Computed values

We ran DFT (PBEsol) on Al2 B2 P3 Sb1 (#160) (remark: without LO-TO splitting) and found that its highest phonon wavenumber at q = 0 (without LO–TO splitting) is 742 cm⁻¹.
We ran DFT (PBEsol) on Al9 Nb1 Ti2 (#69) (remark: without LO-TO splitting) and found that its highest phonon wavenumber at q = 0 (without LO–TO splitting) is 378 cm⁻¹.
We ran r2SCAN meta-GGA on Ba2Bi2O2S3 (C2/m) (remark: without LO-TO splitting) and found that its highest phonon wavenumber at q = 0 (without LO–TO splitting) is 568 cm⁻¹.
When K2PtSe2 (Cmc21) (on the lattice of K2PtS2) is calculated with DFT (PBEsol) (remark: without LO-TO splitting), the highest phonon wavenumber at q = 0 (without LO–TO splitting) is 246 cm⁻¹.